Relaxed structures from a DFT study of an O vacancy near the interface of Al2O3 on As-terminated GaAs(001)

They can include metastable forms and reference structures, such as a clean host or a free molecule. Learned potentials proposed many of the starting structures, and made any amorphous part.

A periodic cell (Al56As56Ga48H4O77, charge +2), relaxed in r2SCAN:
241
Lattice="11.3358 0 0 0 11.3358 0 -0.0883 -0.3394 31.3893" pbc="T T T"
As 9.549 3.371 0.234
As 3.689 3.548 0.247
As 7.583 7.371 0.241
As 1.155 6.505 0.297
As 0.876 0.439 0.388
H 0.093 5.456 0.572
As 10.374 10.026 0.577
As 4.856 10.163 0.709
As 6.584 0.578 0.924
Ga 8.595 5.338 1.45
Ga 11.198 2.51 1.742
Ga 2.753 5.273 1.711
Ga 5.42 2.687 1.762
Ga 0.076 8.088 1.824
Ga 5.916 8.202 1.843
Ga 2.778 11.039 1.887
Ga 8.615 10.933 2.097
As 7.086 4 3.017
As 4.275 6.753 3.039
As 9.875 6.708 3.133
As 1.361 3.868 3.179
As 9.947 1.146 3.348
As 4.146 1.184 3.278
As 1.473 9.502 3.254
As 7.155 9.541 3.44
Ga 5.661 5.343 4.513
Ga 8.424 2.593 4.596
Ga 11.294 5.309 4.576
Ga 2.901 8.087 4.615
Ga 2.739 2.545 4.704
Ga 8.556 8.058 4.724
Ga 0.025 10.961 4.663
Ga 5.622 11.048 4.659
As 7.058 1.132 6.026
As 9.872 3.943 6.035
As 4.239 3.966 6.005
As 1.415 6.705 5.998
As 7.04 6.696 6.048
As 4.233 9.577 6.036
As 1.389 1.064 6.086
As 9.942 9.551 6.065
Ga 5.63 2.536 7.435
Ga 0.023 8.132 7.444
Ga 5.656 8.169 7.445
Ga 8.485 11.004 7.428
Ga 11.28 2.491 7.451
Ga 2.818 5.333 7.458
Ga 8.463 5.319 7.479
Ga 2.818 10.986 7.479
As 4.238 1.101 8.854
As 9.881 1.075 8.871
As 1.383 3.904 8.855
As 7.044 3.911 8.879
As 4.225 6.771 8.863
As 9.899 6.752 8.852
As 1.395 9.557 8.868
As 7.069 9.588 8.854
Ga 2.807 2.497 10.278
Ga 8.459 2.491 10.281
Ga 11.291 5.321 10.262
Ga 5.646 5.362 10.271
Ga 2.803 8.166 10.291
Ga 8.481 8.161 10.273
Ga 5.66 11.028 10.265
Ga 11.293 10.959 10.269
As 1.383 1.043 11.658
As 7.079 1.077 11.717
As 9.836 3.949 11.683
As 4.227 3.958 11.673
As 1.376 6.724 11.682
As 7.07 6.749 11.715
As 4.215 9.623 11.661
As 9.862 9.567 11.714
Ga 11.242 2.457 12.981
Ga 5.64 8.225 13.04
Ga 5.69 2.581 13.057
Ga 2.793 5.335 13.116
Ga 11.255 8.092 13.083
Ga 2.819 11.015 13.118
Ga 8.443 5.328 13.203
Ga 8.468 10.984 13.172
As 4.265 1.207 14.443
As 1.353 3.8 14.39
As 9.921 1.107 14.502
As 4.253 6.823 14.491
As 1.359 9.506 14.455
As 9.908 6.716 14.627
As 6.99 9.551 14.561
As 7.026 3.893 14.653
Ga 2.839 2.573 15.904
Ga 11.234 5.038 15.883
Ga 2.801 8.194 15.923
Ga 0.018 10.958 15.861
Ga 5.656 11.158 15.875
Ga 5.48 5.315 15.978
Ga 8.485 8.195 16.008
Ga 8.525 2.444 16.051
As 9.445 10.131 17.034
As 1.924 6.04 17.05
As 3.677 10.254 17.118
As 1.838 0.686 17.251
As 3.726 4.333 17.432
As 7.048 6.671 17.427
As 7.02 1.051 17.548
As 10.146 3.57 17.47
H 5.924 2.14 17.732
Al 8.723 5.213 18.51
H 1.403 6.143 18.496
Al 9.945 9.875 19.274
Al 4.199 10.389 19.455
O 9.77 6.108 19.618
Al 6.301 7.476 19.568
Al 1.415 0.67 19.786
O 5.032 8.855 19.922
O 0.069 10.763 19.89
O 10.768 8.427 20.005
O 5.269 0.376 20.118
O 8.207 4.332 20.073
O 8.363 10.16 20.107
O 2.532 10.44 20.121
Al 7.233 0.171 20.229
O 2.139 7.625 20.168
O 4.99 6.385 20.289
Al 1.081 9.242 20.286
O 2.686 1.957 20.431
O 5.429 3.321 20.491
O 8.248 1.604 20.616
Al 3.855 7.719 20.596
Al 4.405 1.821 20.689
O 0.308 1.882 20.706
Al 7.251 3.095 20.745
O 0.338 4.611 20.695
Al 1.495 5.964 20.663
O 7.631 7.751 20.675
O 2.777 4.701 20.81
Al 9.471 7.409 20.819
Al 9.876 4.735 20.87
Al 4.519 4.847 20.984
Al 1.498 3.25 21.096
Al 10.011 1.573 21.343
Al 7.735 9.232 21.772
O 9.737 3.228 22.061
O 9.617 6.047 22.076
O 0.959 9.265 22.096
O 7.09 10.938 22.07
O 9.409 8.771 22.154
O 3.711 7.921 22.329
O 1.357 6.512 22.39
O 10.146 0.221 22.479
O 4.514 1.885 22.468
O 7.038 3.126 22.536
Al 10.691 9.89 22.522
O 4.801 4.869 22.767
Al 2.02 8.1 22.886
Al 5.405 3.241 23.147
O 1.48 3.55 23.059
O 6.6 8.56 23.122
O 4.009 10.382 23.097
Al 4.87 8.92 23.256
Al 8.583 3.104 23.383
Al 1.345 5.283 23.638
Al 7.4 0.202 23.71
Al 4.203 0.624 23.657
Al 9.498 6.041 23.793
O 8.572 1.538 24.128
O 8.553 4.557 24.347
O 10.788 9.845 24.317
Al 1.329 2.373 24.386
O 5.848 0.632 24.466
O 11.131 5.723 24.478
O 8.7 7.419 24.476
O 8.473 10.423 24.547
Al 9.923 0.287 24.553
O 2.825 1.313 24.595
O 2.754 5.691 24.645
O 2.001 8.48 24.596
O 0.11 1.203 24.651
Al 4.609 5.267 24.658
O 5.066 3.472 24.825
Al 6.763 7.752 24.804
O 4.875 8.264 24.911
O 6.333 6.003 25.069
Al 9.202 8.946 25.292
Al 0.694 9.364 25.451
O 0.157 3.403 25.67
Al 7.583 4.927 25.837
Al 3.41 8.988 25.778
Al 10.99 5.03 26.13
O 4.201 10.579 26.094
Al 5.638 0.262 26.202
Al 2.806 0.479 26.244
O 7.603 8.58 26.258
O 1.848 10.302 26.309
O 10.717 8.648 26.45
O 10.112 0.375 26.492
Al 11.227 1.812 26.479
O 4.154 5.029 26.488
Al 2.697 6.006 26.487
Al 4.847 3.397 26.629
O 9.225 5.356 26.641
O 4.53 1.565 26.848
O 1.661 1.728 26.917
O 6.625 3.842 26.939
O 1.061 5.606 27.027
O 3.091 7.689 26.959
O 7.073 0.088 27.051
Al 7.754 8.408 27.974
Al 11.095 8.742 28.227
Al 10.121 0.339 28.288
O 10.637 2.068 28.268
O 3.741 3.197 28.404
Al 8.931 5.596 28.409
O 7.497 6.69 28.377
Al 2.015 2.505 28.515
Al 6.832 3.591 28.747
O 9.388 8.62 28.721
O 0.16 10.474 28.672
Al 6.95 0.133 28.77
Al 4.49 1.428 28.796
O 1.013 7.639 28.767
Al 2.918 7.732 28.769
O 5.147 -0.223 28.985
O 6.232 1.971 29.038
O 8.489 4 28.954
O 10.543 5.405 29.001
Al 0.993 5.724 28.982
O 2.876 5.878 28.991
O 2.702 0.936 29.093
O 1.026 3.777 29.175
O 7.027 9.459 29.237
O 8.73 -0.047 29.286
O 5.677 4.894 29.338
O 4.815 7.763 29.255
O 2.947 9.469 29.339
Al 10.477 3.544 29.454
Al 3.938 4.547 29.641
Al 1.756 10.796 29.576
Al 6.157 6.597 29.66
Al 4.798 9.529 29.705
Al 8.694 9.611 30.11
H 6.846 0.443 30.851

A periodic cell (Al56As56Ga48H4O77, charge +2), relaxed in r2SCAN:
241
Lattice="11.3358 0 0 0 11.3358 0 -0.0883 -0.3394 31.3893" pbc="T T T"
As 10.13 4.031 0.23
As 3.597 3.552 0.293
As 1.136 6.56 0.315
As 7.504 7.347 0.349
As 0.851 0.403 0.4
H 11.292 5.275 0.432
As 10.304 10.026 0.588
As 4.822 10.159 0.744
As 6.526 0.584 0.947
Ga 8.479 5.424 1.578
Ga 11.268 2.478 1.731
Ga 2.699 5.291 1.729
Ga 5.329 2.673 1.764
Ga 0.02 8.074 1.84
Ga 5.855 8.208 1.908
Ga 2.74 11.026 1.912
Ga 8.542 10.932 2.102
As 7.035 3.961 3.025
As 4.212 6.766 3.083
As 1.341 3.875 3.231
As 9.84 6.727 3.213
As 4.105 1.171 3.315
As 9.89 1.183 3.304
As 1.427 9.493 3.275
As 7.115 9.548 3.485
Ga 5.629 5.354 4.522
Ga 8.393 2.601 4.615
Ga 11.259 5.301 4.619
Ga -0.012 10.994 4.641
Ga 2.725 2.55 4.74
Ga 2.847 8.088 4.655
Ga 5.588 11.054 4.692
Ga 8.524 8.089 4.779
As 7.038 1.133 6.045
As 4.232 3.969 6.025
As 1.384 6.698 6.03
As 1.355 1.066 6.096
As 9.837 3.935 6.063
As 7.013 6.694 6.068
As 4.198 9.576 6.059
As 9.928 9.585 6.082
Ga 5.615 2.539 7.458
Ga 11.252 2.488 7.473
Ga 2.801 5.332 7.48
Ga 8.434 5.319 7.505
Ga 0.001 8.143 7.46
Ga 5.624 8.167 7.465
Ga 2.785 10.987 7.496
Ga 8.465 11.014 7.452
As 4.223 1.095 8.858
As 9.865 1.072 8.892
As 1.37 3.894 8.862
As 7.029 3.904 8.901
As 9.885 6.75 8.859
As 4.207 6.763 8.88
As 1.381 9.55 8.886
As 7.053 9.584 8.857
Ga 2.795 2.494 10.289
Ga 8.444 2.483 10.306
Ga 11.279 5.315 10.277
Ga 5.627 5.354 10.29
Ga 2.79 8.161 10.314
Ga 8.466 8.158 10.276
Ga 5.651 11.026 10.275
Ga 11.28 10.955 10.283
As 1.383 1.03 11.654
As 7.071 1.063 11.733
As 4.217 3.942 11.68
As 9.833 3.932 11.696
As 1.374 6.704 11.695
As 7.07 6.736 11.703
As 4.224 9.61 11.662
As 9.854 9.557 11.712
Ga 11.25 2.439 12.994
Ga 5.654 8.207 13.039
Ga 5.68 2.572 13.076
Ga 2.792 5.317 13.143
Ga 11.241 8.084 13.086
Ga 2.828 11.011 13.113
Ga 8.426 5.317 13.206
Ga 8.473 10.967 13.187
As 4.252 1.197 14.443
As 1.342 3.778 14.403
As 1.384 9.483 14.414
As 9.926 1.085 14.514
As 4.282 6.81 14.475
As 9.893 6.702 14.614
As 6.993 9.538 14.563
As 7.021 3.892 14.655
Ga 0.086 10.957 15.839
Ga 2.828 2.553 15.932
Ga 11.213 5.037 15.889
Ga 2.823 8.179 15.893
Ga 5.659 11.152 15.864
Ga 8.524 2.442 16.048
Ga 5.477 5.311 16.007
Ga 8.444 8.149 16.026
As 1.901 6.08 16.983
As 9.645 9.939 17.048
As 3.72 10.201 17.12
As 1.875 0.625 17.263
As 3.684 4.363 17.425
As 7.076 0.993 17.486
As 10.13 3.572 17.47
As 7.042 6.654 17.492
H 6.004 2.085 17.7
H 1.429 6.331 18.398
Al 8.715 5.189 18.584
Al 10.023 9.82 19.344
Al 4.28 10.27 19.48
O 9.757 6.096 19.677
Al 6.38 7.38 19.712
Al 1.474 0.627 19.832
O 0.155 10.692 19.944
O 10.852 8.36 20.029
O 5.07 8.728 19.986
O 5.367 0.28 20.07
O 8.207 4.312 20.136
O 8.424 10.108 20.098
O 2.614 10.368 20.125
O 2.755 1.959 20.21
O 2.208 7.521 20.225
Al 7.293 0.099 20.313
Al 1.17 9.162 20.336
O 5.49 3.237 20.407
O 5.108 6.258 20.433
O 8.271 1.577 20.53
O 0.307 1.92 20.513
Al 4.466 1.771 20.58
O 0.374 4.607 20.62
Al 3.924 7.563 20.683
Al 7.257 3.045 20.8
O 2.848 4.675 20.82
Al 1.548 5.909 20.783
O 7.731 7.72 20.783
Al 9.912 4.725 20.91
Al 9.576 7.391 20.916
Al 1.553 3.224 20.984
Al 4.601 4.688 21.13
Al 10.039 1.606 21.224
Al 7.846 9.191 21.871
O 9.736 3.213 22.03
O 1.04 9.17 22.13
O 7.222 10.889 22.12
O 9.722 6.018 22.16
O 9.559 8.83 22.222
O 4.434 1.671 22.339
O 10.198 0.304 22.372
O 3.749 7.781 22.411
O 1.311 6.427 22.494
Al 10.848 10.021 22.536
O 7.035 2.872 22.581
O 4.867 4.534 22.841
O 1.442 3.486 22.905
Al 3.269 0.438 22.971
Al 2.054 7.99 22.97
O 4.066 10.29 23.052
O 6.653 8.527 23.172
Al 4.91 8.859 23.276
Al 8.608 3.031 23.383
Al 1.36 1.787 23.547
Al 5.482 2.546 23.456
Al 7.538 0.197 23.747
Al 1.313 5.103 23.682
Al 9.521 5.926 23.881
O 8.692 1.508 24.186
O 11.156 10.294 24.28
O 6.062 0.924 24.389
O 8.508 4.476 24.355
O 8.733 7.368 24.478
O 2.787 1.186 24.554
O -0.02 1.769 24.638
Al 4.614 5.041 24.56
O 11.096 5.4 24.638
O 2.778 5.61 24.568
O 8.656 10.4 24.609
Al 10.048 0.396 24.66
O 2.04 8.473 24.66
Al 6.71 7.662 24.824
O 5.026 3.322 24.948
O 4.911 8.243 24.938
O 6.282 5.926 25.023
Al 9.107 8.856 25.371
Al 0.783 9.477 25.448
Al 7.5 4.873 25.81
Al 3.484 9.012 25.81
Al 5.638 0.357 26.017
O 4.275 10.587 26.029
Al 2.879 0.533 26.197
Al 2.744 6.036 26.34
O 7.558 8.495 26.292
O 10.724 8.713 26.338
Al 0.023 1.985 26.397
Al 10.832 5.135 26.441
O 1.926 10.325 26.412
O 4.139 5.014 26.487
O 10.301 0.54 26.564
O 8.99 5.58 26.615
Al 4.755 3.379 26.715
O 4.5 1.527 26.867
O 1.717 1.836 26.886
O 1.145 5.627 26.949
O 7.018 0.064 26.96
O 10.66 3.478 26.973
O 6.582 3.839 26.986
O 3.164 7.677 26.968
Al 7.71 8.385 28.016
Al 11.113 8.682 28.146
Al 10.331 0.333 28.332
Al 8.841 5.623 28.387
O 3.75 3.144 28.458
O 7.448 6.714 28.536
Al 1.781 2.376 28.605
Al 6.952 0.138 28.67
Al 6.841 3.562 28.743
O 10.559 5.516 28.669
O 1.046 7.618 28.713
O 9.402 8.61 28.656
O 0.199 10.348 28.696
Al 4.465 1.397 28.761
O 11.177 1.798 28.806
Al 2.974 7.706 28.763
Al 10.574 3.557 28.946
O 8.539 3.969 28.931
Al 1.063 5.743 28.859
O 5.159 -0.235 29.022
O 6.26 1.932 29.035
O 2.683 0.891 29.128
O 1.077 3.912 29.135
O 2.914 5.903 29.111
O 8.801 0.025 29.178
O 4.86 7.781 29.296
O 7.101 9.521 29.255
O 5.684 4.842 29.424
O 2.959 9.425 29.386
Al 3.915 4.492 29.645
Al 1.769 10.742 29.563
Al 4.781 9.54 29.735
Al 6.11 6.557 29.758
Al 8.789 9.723 29.986
H 6.818 0.41 30.881

A periodic cell (Al56As56Ga48H4O77, charge +1, net moment 1 μB), relaxed in r2SCAN:
241
Lattice="11.3358 0 0 0 11.3358 0 -0.0883 -0.3394 31.3893" pbc="T T T"
As 9.634 3.471 0.06
As 3.644 3.53 0.281
As 1.137 6.534 0.287
As 7.549 7.317 0.32
As 0.881 0.401 0.402
H 0.071 5.479 0.529
As 10.347 10.012 0.591
As 4.861 10.151 0.747
As 6.571 0.583 0.942
Ga 8.596 5.289 1.404
Ga 11.174 2.523 1.633
Ga 2.717 5.276 1.702
Ga 5.389 2.679 1.761
Ga 0.057 8.066 1.833
Ga 5.905 8.185 1.887
Ga 2.769 11.02 1.899
Ga 8.589 10.937 2.098
As 7.084 3.979 3.004
As 4.248 6.743 3.055
As 9.851 6.68 3.131
As 1.327 3.854 3.16
As 4.134 1.17 3.292
As 9.948 1.167 3.303
As 1.457 9.487 3.265
As 7.151 9.539 3.463
Ga 5.66 5.33 4.494
Ga 8.419 2.579 4.573
Ga 11.28 5.295 4.56
Ga 2.882 8.074 4.621
Ga 0.013 10.974 4.633
Ga 2.72 2.547 4.683
Ga 8.557 8.042 4.718
Ga 5.612 11.043 4.663
As 7.059 1.125 6.022
As 9.861 3.93 6.03
As 4.234 3.955 5.994
As 1.402 6.686 5.997
As 7.035 6.684 6.045
As 4.223 9.567 6.037
As 1.381 1.06 6.078
As 9.947 9.547 6.051
Ga 5.628 2.529 7.418
Ga 11.273 2.485 7.435
Ga 2.816 5.322 7.443
Ga 0.026 8.124 7.431
Ga 5.651 8.158 7.433
Ga 8.487 10.993 7.404
Ga 8.459 5.307 7.468
Ga 2.812 10.98 7.467
As 4.24 1.094 8.845
As 1.382 3.894 8.843
As 9.903 6.737 8.844
As 7.074 9.579 8.836
As 9.879 1.062 8.856
As 7.039 3.9 8.875
As 4.221 6.76 8.854
As 1.399 9.546 8.866
Ga 8.486 8.152 10.247
Ga 5.674 11.021 10.243
Ga 11.296 10.954 10.247
Ga 2.809 2.494 10.26
Ga 8.459 2.474 10.262
Ga 11.296 5.304 10.257
Ga 5.639 5.352 10.257
Ga 2.81 8.154 10.287
As 1.39 1.033 11.634
As 4.248 9.609 11.647
As 7.083 1.069 11.714
As 9.842 3.913 11.678
As 4.223 3.951 11.665
As 1.381 6.709 11.681
As 7.083 6.736 11.684
As 9.868 9.559 11.693
Ga 11.265 2.433 12.984
Ga 5.691 2.579 13.047
Ga 5.671 8.2 13.026
Ga 2.796 5.323 13.122
Ga 11.254 8.089 13.065
Ga 2.849 11.02 13.072
Ga 8.434 5.3 13.164
Ga 8.485 10.967 13.152
As 4.252 1.213 14.419
As 1.334 3.796 14.397
As 1.404 9.501 14.392
As 9.907 1.093 14.513
As 4.285 6.821 14.468
As 7.02 3.904 14.637
As 9.893 6.689 14.58
As 6.996 9.571 14.559
Ga 0.136 11.023 15.787
Ga 5.641 -0.156 15.855
Ga 2.835 2.578 15.904
Ga 11.207 5.043 15.893
Ga 2.832 8.197 15.885
Ga 8.515 2.472 16.038
Ga 5.473 5.317 15.994
Ga 8.395 8.092 15.957
As 1.905 6.093 16.977
As 9.903 9.654 17.005
As 3.718 10.227 17.133
As 1.891 0.663 17.259
As 3.681 4.372 17.416
As 7.095 0.988 17.462
As 10.106 3.594 17.485
As 7.032 6.661 17.496
H 6.076 2.097 17.742
H 1.45 6.346 18.396
Al 8.692 5.203 18.621
Al 10.004 9.855 19.36
Al 4.271 10.335 19.498
O 9.736 6.116 19.708
Al 6.343 7.433 19.694
Al 1.469 0.66 19.83
O 0.173 10.709 19.838
O 5.056 8.791 19.986
O 8.4 10.156 20.031
O 5.367 0.341 20.093
O 10.807 8.4 20.059
O 2.746 1.98 20.249
O 8.175 4.342 20.181
O 2.16 7.55 20.225
O 2.61 10.404 20.152
Al 7.279 0.123 20.345
O 5.045 6.32 20.348
Al 1.143 9.196 20.342
O 8.217 1.62 20.541
O 0.292 1.945 20.506
O 5.46 3.3 20.476
Al 4.454 1.824 20.637
O 0.342 4.626 20.659
Al 3.885 7.628 20.663
O 2.815 4.69 20.826
Al 1.524 5.926 20.812
O 7.694 7.752 20.781
Al 7.218 3.086 20.869
Al 9.547 7.41 20.947
Al 1.53 3.244 21.025
Al 9.886 4.748 20.953
Al 10.013 1.633 21.204
Al 4.571 4.786 21.157
Al 7.799 9.166 21.92
O 9.702 3.218 22.05
O 0.995 9.2 22.136
O 7.23 10.878 22.134
O 10.157 0.27 22.244
O 9.687 6.037 22.197
O 9.514 8.836 22.246
O 4.421 1.678 22.391
O 3.701 7.852 22.386
O 1.284 6.446 22.516
Al 10.799 10.035 22.577
O 7 2.846 22.654
O 4.844 4.915 22.828
O 1.413 3.502 22.945
Al 3.207 0.439 22.976
Al 2.018 8.015 22.977
O 4.086 10.336 23.059
O 6.622 8.537 23.202
Al 4.873 8.872 23.293
Al 8.602 3.018 23.427
Al 1.331 1.815 23.63
Al 5.537 2.32 23.578
Al 1.292 5.129 23.727
Al 7.591 0.141 23.772
Al 9.505 5.922 23.93
O 8.714 1.473 24.196
O 11.159 10.358 24.296
O 8.499 4.464 24.388
O 6.107 0.824 24.456
O 8.711 7.373 24.494
O 2.779 1.172 24.575
Al 4.61 5.087 24.554
O 2.736 5.636 24.612
O -0.035 1.771 24.736
O 11.079 5.41 24.677
O 2.017 8.511 24.658
O 8.681 10.376 24.659
Al 10.043 0.401 24.822
O 4.993 3.327 24.873
Al 6.679 7.66 24.856
O 4.875 8.233 24.941
O 6.292 5.936 25.085
Al 9.088 8.823 25.427
Al 0.766 9.503 25.464
Al 3.456 9 25.833
Al 7.504 4.88 25.856
Al 5.654 0.287 26.102
O 4.27 10.559 26.068
Al 2.881 0.536 26.229
O 7.523 8.505 26.31
O 10.715 8.724 26.347
Al 2.734 6.008 26.391
O 1.918 10.335 26.429
Al 0.017 1.987 26.529
O 4.145 4.997 26.467
Al 10.825 5.126 26.504
O 10.284 0.52 26.64
O 8.996 5.614 26.629
Al 4.755 3.363 26.679
O 4.521 1.515 26.857
O 1.747 1.858 26.896
O 7.053 0.028 27.015
O 10.623 3.48 27.022
O 6.564 3.797 26.962
O 1.138 5.605 26.993
O 3.15 7.666 26.975
Al 7.683 8.399 28.038
Al 11.107 8.673 28.174
Al 10.337 0.308 28.414
O 3.748 3.137 28.444
Al 8.841 5.654 28.411
O 7.424 6.725 28.515
Al 1.807 2.385 28.627
Al 6.966 0.141 28.732
Al 6.82 3.567 28.744
O 10.555 5.525 28.707
O 1.049 7.62 28.718
O 9.386 8.602 28.66
O 0.209 10.328 28.72
Al 4.471 1.4 28.781
O 11.229 1.78 28.757
Al 2.974 7.704 28.773
O 8.484 4.023 28.898
Al 1.057 5.743 28.925
O 5.162 -0.236 29.022
O 6.255 1.931 29.036
O 2.698 0.881 29.122
Al 10.567 3.55 29.096
O 2.925 5.895 29.083
O 8.806 -0.012 29.23
O 1.085 3.904 29.185
O 4.857 7.777 29.293
O 7.083 9.514 29.291
O 5.668 4.85 29.401
O 2.972 9.422 29.39
Al 3.913 4.487 29.639
Al 1.784 10.735 29.589
Al 4.797 9.535 29.745
Al 6.11 6.554 29.757
Al 8.773 9.676 30.042
H 6.859 0.424 30.877

A periodic cell (Al56As56Ga48H4O77, charge +1, net moment 1 μB), relaxed in r2SCAN:
241
Lattice="11.3358 0 0 0 11.3358 0 -0.0883 -0.3394 31.3893" pbc="T T T"
As 9.63 3.457 0.04
As 3.65 3.503 0.244
As 1.139 6.517 0.266
As 7.559 7.314 0.3
As 0.891 0.404 0.382
H 0.072 5.461 0.502
As 10.359 10.011 0.574
As 4.863 10.151 0.742
As 6.58 0.578 0.927
Ga 8.598 5.282 1.395
Ga 11.174 2.517 1.62
Ga 2.722 5.254 1.684
Ga 5.398 2.676 1.751
Ga 0.063 8.063 1.818
Ga 5.912 8.178 1.876
Ga 2.77 11.022 1.893
Ga 8.601 10.929 2.089
As 7.088 3.976 2.995
As 4.252 6.732 3.036
As 1.33 3.846 3.147
As 9.859 6.676 3.116
As 4.141 1.17 3.282
As 9.952 1.165 3.293
As 1.461 9.483 3.253
As 7.156 9.535 3.451
Ga 5.664 5.329 4.492
Ga 8.425 2.576 4.574
Ga 11.289 5.294 4.557
Ga 2.888 8.069 4.614
Ga 0.017 10.972 4.632
Ga 2.726 2.546 4.682
Ga 8.564 8.041 4.714
Ga 5.62 11.04 4.663
As 7.064 1.124 6.023
As 9.868 3.929 6.025
As 4.239 3.956 5.992
As 1.408 6.686 5.995
As 7.04 6.684 6.039
As 9.948 9.55 6.048
As 4.228 9.562 6.032
As 1.386 1.059 6.074
Ga 5.633 2.53 7.425
Ga 11.279 2.484 7.443
Ga 0.027 8.128 7.433
Ga 5.658 8.159 7.44
Ga 8.49 10.995 7.42
Ga 2.822 5.323 7.452
Ga 8.465 5.309 7.471
Ga 2.817 10.979 7.47
As 4.243 1.093 8.848
As 9.906 6.745 8.844
As 7.075 9.58 8.849
As 9.885 1.066 8.869
As 1.387 3.894 8.85
As 7.047 3.902 8.877
As 4.229 6.761 8.862
As 1.401 9.548 8.866
Ga 2.814 2.491 10.274
Ga 8.464 2.484 10.282
Ga 11.3 5.315 10.261
Ga 5.652 5.354 10.272
Ga 2.812 8.159 10.294
Ga 8.492 8.156 10.267
Ga 5.67 11.024 10.263
Ga 11.301 10.954 10.266
As 1.393 1.037 11.654
As 7.088 1.071 11.725
As 4.234 3.949 11.675
As 9.846 3.942 11.685
As 1.387 6.715 11.687
As 7.085 6.743 11.706
As 4.232 9.617 11.662
As 9.872 9.563 11.713
Ga 11.255 2.449 12.986
Ga 5.668 8.222 13.038
Ga 5.697 2.577 13.068
Ga 2.808 5.327 13.128
Ga 11.266 8.09 13.085
Ga 2.832 11.013 13.116
Ga 8.452 5.326 13.204
Ga 8.486 10.981 13.183
As 1.36 3.79 14.399
As 1.38 9.502 14.448
As 9.941 1.102 14.518
As 4.271 1.201 14.452
As 4.289 6.822 14.483
As 9.912 6.72 14.629
As 7.012 9.546 14.572
As 7.038 3.895 14.66
Ga 2.846 2.566 15.925
Ga 11.238 5.045 15.883
Ga 2.829 8.187 15.906
Ga 0.049 10.947 15.872
Ga 5.673 11.155 15.881
Ga 5.501 5.323 15.997
Ga 8.507 8.199 16.039
Ga 8.535 2.446 16.065
As 1.928 6.072 17.01
As 9.496 10.118 17.073
As 3.718 10.224 17.139
As 1.87 0.651 17.27
As 3.72 4.358 17.43
As 7.039 1.038 17.543
As 10.148 3.592 17.479
As 7.07 6.68 17.475
H 5.942 2.127 17.722
H 1.443 6.281 18.432
Al 8.74 5.219 18.572
Al 9.984 9.835 19.322
Al 4.231 10.324 19.497
O 9.773 6.1 19.704
Al 6.36 7.443 19.653
Al 1.43 0.636 19.808
O 10.814 8.381 20.025
O 5.05 8.789 19.987
O 0.095 10.72 19.984
O 5.314 0.317 20.137
O 8.203 4.333 20.119
O 8.389 10.129 20.126
O 2.554 10.379 20.119
O 2.154 7.543 20.236
Al 7.261 0.135 20.286
O 5.052 6.328 20.342
Al 1.12 9.186 20.34
O 2.714 1.926 20.39
O 0.28 1.925 20.545
O 5.438 3.268 20.492
O 8.248 1.599 20.584
Al 3.877 7.633 20.642
Al 4.425 1.761 20.699
O 0.342 4.605 20.713
Al 7.254 3.077 20.771
O 2.795 4.689 20.805
Al 1.501 5.929 20.805
O 7.704 7.734 20.754
Al 9.882 4.735 20.941
Al 9.547 7.401 20.922
Al 4.536 4.787 21.007
Al 1.511 3.225 21.06
Al 10.022 1.611 21.272
Al 7.826 9.222 21.826
O 9.728 3.219 22.072
O 1.005 9.188 22.136
O 7.18 10.911 22.126
O 9.68 6.031 22.185
O 9.524 8.836 22.216
O 10.154 0.316 22.436
O 3.72 7.786 22.384
O 4.556 1.795 22.472
O 1.308 6.438 22.53
Al 10.805 10.021 22.545
O 7.047 3.062 22.562
O 4.808 4.779 22.78
O 4.145 10.284 22.916
O 1.536 3.488 22.992
Al 2.034 8.022 22.971
O 6.665 8.514 23.145
Al 5.41 3.154 23.183
Al 4.924 8.817 23.222
Al 8.594 3.048 23.418
Al 4.285 0.469 23.612
Al 1.44 1.774 23.633
Al 1.319 5.13 23.744
Al 7.492 0.126 23.783
Al 9.524 5.932 23.915
O 8.576 1.502 24.201
O 11.136 10.287 24.278
O 8.515 4.483 24.4
O 5.897 0.512 24.475
O 2.865 1.059 24.522
O 8.723 7.382 24.486
Al 10.028 0.409 24.639
O 2.768 5.673 24.64
O 8.654 10.387 24.611
O -0.002 1.752 24.666
Al 4.59 5.184 24.654
O 11.094 5.415 24.67
O 2.055 8.544 24.657
O 5.022 3.39 24.848
Al 6.761 7.668 24.802
O 4.914 8.207 24.892
O 6.296 5.941 25.038
Al 9.115 8.862 25.396
Al 0.765 9.512 25.468
Al 3.498 8.916 25.787
Al 7.515 4.885 25.858
O 4.202 10.51 26.076
Al 5.628 0.19 26.209
Al 2.823 0.527 26.262
O 7.539 8.523 26.282
O 10.721 8.705 26.341
O 10.253 0.52 26.547
Al -0.023 1.981 26.459
O 4.161 5.002 26.491
Al 10.806 5.129 26.5
Al 2.725 5.986 26.465
O 1.813 10.409 26.465
O 8.985 5.638 26.63
Al 4.774 3.345 26.666
O 4.507 1.489 26.832
O 1.73 1.917 26.808
O 6.565 3.799 26.95
O 7.069 0.006 27.046
O 10.59 3.476 26.975
O 1.118 5.593 26.99
O 3.159 7.656 26.974
Al 7.682 8.415 28.015
Al 11.098 8.665 28.16
Al 10.313 0.297 28.324
O 3.758 3.138 28.401
Al 8.827 5.677 28.415
O 7.397 6.74 28.487
Al 1.759 2.381 28.564
O 9.38 8.586 28.648
O 11.218 1.766 28.682
Al 6.812 3.574 28.742
O 10.543 5.522 28.693
O 1.046 7.616 28.706
O 0.174 10.324 28.702
Al 6.971 0.138 28.765
Al 4.453 1.411 28.781
Al 2.959 7.709 28.777
O 8.473 4.036 28.882
Al 1.036 5.737 28.939
O 5.143 -0.236 28.993
O 2.666 0.875 29.027
O 6.242 1.935 29.022
O 2.916 5.881 29.023
Al 10.54 3.538 29.074
O 8.816 -0.012 29.208
O 1.063 3.892 29.157
O 4.831 7.782 29.297
O 7.086 9.521 29.282
O 5.66 4.859 29.383
O 2.949 9.431 29.375
Al 3.909 4.479 29.614
Al 1.75 10.74 29.555
Al 4.768 9.544 29.747
Al 6.101 6.566 29.75
Al 8.786 9.676 30.029
H 6.868 0.414 30.855
